DFT results

We ran HSE06 ΔSCF on r²SCAN+rVV10 geometries on an O atom (bonded to C; one of 5 alike) of intact adsorbed Mo(CO)6 on amorphous HfO₂ bearing 6.7 fluorine atoms per square nanometer (coverage 0.84 per nm²) (remark: its lab check passed, but had no case like this; one small patch, and a learned potential made the glass; the surface is metastable, as it has a lower form) and found that its binding energy Eb of the oxygen 1s level with respect to the vacuum level of the surface without adsorbates (calibrated to one measured line) is 539.85 eV and its O 1s chemical shift referenced to the substrate's own O 1s line is 4.23 eV.
We ran r²SCAN ΔSCF on r²SCAN+rVV10 geometries on an O atom (in C5O5W; bonded to C; 4.8 Å above the adsorbate-free surface's top heavy atom) of the adsorbed product of the step W(CO)6 → W(CO)5* + CO on α-cristobalite SiO2(101) with 4.9 single silanols per nm² (coverage 0.61 per nm²) (remark: its lab check passed, but had no case like this; the product may have lower forms) and found that its binding energy Eb of the oxygen 1s level with respect to the vacuum level of the surface without adsorbates (calibrated to one measured line) is 537.92 eV, its O 1s chemical shift referenced to the substrate's own O 1s line is -0.05 eV, its initial-state O 1s chemical shift referenced to the substrate signal is 0.70 eV and its O 1s XPS shift due to final-state effects, measured from the substrate's own peak is -0.75 eV.
When a surface O atom (bonded to H and 2 Al, and to Hf of the adsorbate; donating an H bond to O; 1.3 Å below the adsorbate-free surface's top heavy atom) beside intact adsorbed Hf(OiPr)4 on a-Al₂O₃ functionalized with OH at 7.2 groups/nm² (coverage 0.45 per nm²) is calculated with PBEsol ΔSCF on r²SCAN+rVV10 geometries (remark: its lab check passed, but had no case like this; one small patch, and a learned potential made the glass; the surface is metastable, as it has a lower form), the binding energy Eb of the oxygen 1s level with respect to the vacuum level of the surface without adsorbates (calibrated to one measured line) is 537.10 eV and the O 1s chemical shift referenced to the substrate's own O 1s line is 1.05 eV.